Computed values

* Al2Au8Mg (C2/m): r²SCAN small-sphere absorption in water over the 400–700 nm range 19 μm²/μm³, small-sphere absorption in water over the 700–1350 nm range 2.7 μm²/μm³
* Ca3Pt2Sn4 (C2/m): r²SCAN spectral reflectance R(λ) at 450 nm 50 %, spectral reflectance R(λ) at 550 nm 43 %, spectral reflectance R(λ) at 633 nm 48 %, spectral reflectance R(λ) at 650 nm 49 %
* ScMgPt (Cmcm): r²SCAN (remark: metallic, and in good metals electrons carry most of the heat) electronic part of the thermal conductivity at room temperature derived from the electrical resistivity via the W–F law 34 W/m-K, bulk/shear modulus ratio 2.55, longitudinal sound velocity 4.52 km s⁻¹, shear sound velocity 2.29 km s⁻¹, average elastic wave velocity v_m 2.57 km s⁻¹, Debye temperature T_D 289 K, lower limit of lattice thermal conductivity 0.72 W/m-K
* Mo2AsP (Imm2): r²SCAN Re ε_r at 633 nm wavelength 12, imaginary part of the dielectric function at 633 nm 22
* RhYBC (P4/nmm): r²SCAN modulus of the boron nuclear quadrupole coupling e²Qq/h 1.86 MHz, highest ν_NQR(B) 0.929 MHz, carbon electric field gradient (V_zz) -2.71 ×10²¹ V/m², quadrupole asymmetry parameter for carbon 0.00
* Ta2CTeS (P3m1): r²SCAN+rVV10 bulk modulus B_0 75 GPa
* BiCoP2O8 (P-3m1): r²SCAN+U formation energy -1.97 eV/atom
* BaNi2(PO4)2 (R-3): r²SCAN+U dE_g/dP 12.4 meV/GPa, calculated band gap volume deformation potential -0.88 eV, calculated a_V (lowest direct gap) -0.88 eV, slope of ln(magnetic moment) vs. ln(volume) 0.02, bulk modulus under hydrostatic loading 70.6 GPa
* 2H-PbI2 (P-3m1): r²SCAN+rVV10 electron effective mass for density of states calculations 0.45 m0, effective density of states at the conduction band edge at room temperature 7.6e+18 per cm³, CB1–CB2 separation 0.80 eV, valence-band hole effective mass 1.1 m0, m_h* (DOS) 1.1 m0, 300 K effective density of valence-band states N_V 3.1e+19 per cm³
* BaSrNbO4 (I4mm): r²SCAN density of states at the Fermi level 0.25 per eV per atom
* LuCuOS (P4/nmm): r²SCAN + SOC spin-splitting energy ΔE (VB) 0.00 meV, spin-splitting parameter α of the valence band 0.00 eV Å, conduction-electron spin splitting 0.00 meV, CB spin-splitting coefficient α 0.00 eV Å
* Zr2CuSb3 (P-4m2): r²SCAN G 47.8 GPa, modulus of elasticity in tension 123 GPa, Poisson's ratio (μ) 0.29, crystal density 7.63 g/cm³, bulk modulus under hydrostatic loading 97.7 GPa, universal anisotropy index A^U 0.59